First-principles data

DFT (LDA) run on TiZrSe3Te (Cm), -2% (100) biaxial strain finished: density of states within about 0.2 eV of the Fermi energy = 0.261 states/eV per atom
PET-MAD-S 1.6 (machine-learned potential) run on CaAuBi (P63mc), +3% biaxial strain in the (0001) plane, other dimensions held finished: strain energy per atom = 20.21 meV/atom, mean in-plane stress (negative in compression) = 3.807 GPa
DFT-PBEsol run on NbZr2B4 (Immm) finished: unit-cell parameter a = 3.149 angstrom, unit-cell edge length b = 3.414 angstrom, lattice constant c = 14.72 angstrom, density = 6.685 g/cm³, average nearest-neighbor distance = 2.092 angstrom
BEEF-vdW run on Si3C2Sn (P3m1), -0.75% (0001) biaxial strain finished: volume per atom = 15 Å^3/atom
DFT (LDA) run on C7H11NO4 (P2_1), at 1 GPa (remark: doubtful) finished: electron effective mass m* = 3.36 m₀
CHGNet 0.3.0 (machine-learned potential) run on Hf3SrBa2O9 (P4/mmm), at 6 GPa finished: volume per atom = 14 Å^3/atom
AM05 run on CaHfN2 (I41/amd) (remark: doubtful: the gap is so narrow that the bands may be crossed or inverted) finished: computed lowest direct band-gap energy E_dir = 0.059 eV
PET-OMat-S (machine-learned potential) run on NiBa3O4 (R-3c), +0.5% (0001) biaxial strain finished: strain energy per atom = 0.407 meV/atom, mean in-plane stress (negative in compression) = 0.686 GPa